| Formula | Space group | System | Method | Result |
|---|---|---|---|---|
| NaAgGa$_{2}$Te$_{4}$ | I$\bar{4}$, #82 | -2.25% biaxial strain in the (001) plane, other dimensions held | WC | energy difference ΔE with respect to the unstrained lattice 8.886 meV per atom; mean in-plane stress σ$_{∥}$ (positive = tensile) -2.087 GPa |
| wurtzite ZnSe | P6$_{3}$mc, #186 | -1% biaxial strain in the (11-20) plane | PBEsol | energy difference ΔE with respect to the unstrained lattice 1.768 meV per atom; mean in-plane stress σ$_{∥}$ (positive = tensile) -1.159 GPa |
| CuInSiS4 | I-4 | -1% biaxial strain in the (001) plane | vdW-DF-cx | energy difference ΔE with respect to the unstrained lattice 0.529 meV per atom; mean in-plane stress σ$_{∥}$ (positive = tensile) -0.407 GPa |
| ordered In$_{0.8}$Al$_{0.2}$Sb | I$\bar{4}$m2, #119 | +0.75% shear strain between [110] and [001] | PBEsol | energy difference ΔE with respect to the unstrained lattice 0.156 meV per atom; shearing stress 0.201 GPa |
| PbCdSnS3 | P3m1 | +1.5% biaxial strain in the (0001) plane | PBEsol | energy difference ΔE with respect to the unstrained lattice 2.959 meV per atom; mean in-plane stress σ$_{∥}$ (positive = tensile) 1.361 GPa |
| MgHgZnCdTe$_{4}$ | Cm, #8 | -2% biaxial strain in the (010) plane | SevenNet-l3i5 (machine-learned potential) | energy difference ΔE with respect to the unstrained lattice 4.334 meV per atom; mean in-plane stress σ$_{∥}$ (positive = tensile) -0.982 GPa |
| Zr$_{2}$CS MAX phase | - | +3% biaxial strain in the (10-10) plane, other dimensions held | PET-OMat-S (machine-learned potential) | energy difference ΔE with respect to the unstrained lattice 32.00 meV per atom; mean in-plane stress σ$_{∥}$ (positive = tensile) 10.05 GPa |
| MnAlSn | Pnma, #62 | +1.6% biaxial strain in the (001) plane, other dimensions held | r2SCAN | energy difference ΔE with respect to the unstrained lattice 7.117 meV per atom; mean in-plane stress σ$_{∥}$ (positive = tensile) 4.465 GPa |
| AgCuZnGeTe$_{4}$ | I$\bar{4}$, #82 | +1.5% biaxial strain in the (001) plane, other dimensions held | HSE06 | energy difference ΔE with respect to the unstrained lattice 4.051 meV per atom; mean in-plane stress σ$_{∥}$ (positive = tensile) 1.442 GPa |
| GaAl$_{2}$As$_{3}$ | I$\bar{4}$m2, #119 | -2.4% biaxial strain in the (110) plane | LDA | energy difference ΔE with respect to the unstrained lattice 9.787 meV per atom; mean in-plane stress σ$_{∥}$ (positive = tensile) -2.985 GPa |
| LiNbO3-type ZnTiO$_{3}$ | - | -4.5% uniaxial strain along [0001], other dimensions held | r2SCAN+D3(BJ)-ATM | energy difference ΔE with respect to the unstrained lattice 19.02 meV per atom; σ (uniaxial, tension positive) -13.75 GPa |
| CuInTe$_{2}$ | I$\bar{4}$2d, #122 | +3.6% shear strain between [110] and [001] | CHGNet 0.3.0 (machine-learned potential) | energy difference ΔE with respect to the unstrained lattice 0.316 meV per atom; shearing stress 0.078 GPa |
| t-HfO$_{2}$ | - | +4.5% uniaxial strain along [001], other dimensions held | r2SCAN | energy difference ΔE with respect to the unstrained lattice 18.35 meV per atom; σ (uniaxial, tension positive) 11.39 GPa |
| 1T-TiS$_{2}$ | - | +2% uniaxial strain along [11-20], other dimensions held | r2SCAN+D3(BJ) | energy difference ΔE with respect to the unstrained lattice 3.584 meV per atom; σ (uniaxial, tension positive) 2.990 GPa |
| Ba$_{2}$SrCaS$_{4}$ | P2/m, #10 | +2.25% uniaxial strain along [100] | r2SCAN | energy difference ΔE with respect to the unstrained lattice 3.011 meV per atom; σ (uniaxial, tension positive) 1.482 GPa |
| WC-type HfS | - | -1.2% biaxial strain in the (11-20) plane | PET-MAD-S 1.6 (machine-learned potential) | energy difference ΔE with respect to the unstrained lattice 4.877 meV per atom; mean in-plane stress σ$_{∥}$ (positive = tensile) -3.876 GPa |